Calculated properties

| compound | space group | functional | result |
|---|---|---|---|
| Sr2Al3Si4 | Cmce | r2SCAN | shortest Al–Si bond length 2.50 Å; shortest Sr–Si bond length 3.13 Å |
| Po₂Se₃S | C2/m | r2SCAN+rVV10 | shortest Po–S bond length 2.75 Å; shortest Po–Se bond length 2.86 Å |
| NbMoSe₄ | P6̄m2 | r2SCAN+rVV10 | shortest Mo–Se bond length 2.55 Å; shortest Nb–Se bond length 2.59 Å |
| Zr₂Te₃ | C2/m | r2SCAN+rVV10 | shortest Zr–Te bond length 2.85 Å |
| Ca₂Au₄ZnGe₃ | P4̄m2 | r2SCAN | shortest Au–Ge bond length 2.48 Å; shortest Au–Zn bond length 2.59 Å; shortest Ca–Ge bond length 3.28 Å |
| Ca₃MgPd₃ | Cmcm | r2SCAN | shortest Mg–Pd bond length 2.63 Å; smallest palladium–palladium separation d_min 2.72 Å; shortest Ca–Pd bond length 3.03 Å |
| Mg3Co3(AsO4)4 | P21/c | r2SCAN+U | shortest As–O bond length 1.65 Å; shortest Mg–O bond length 1.95 Å; shortest Co–O bond length 1.98 Å |
| Y₂MgAu₄Al₃ | P4̄m2 | r2SCAN | shortest Au–Al bond length 2.44 Å; shortest Mg–Au bond length 2.63 Å; shortest Y–Al bond length 3.31 Å |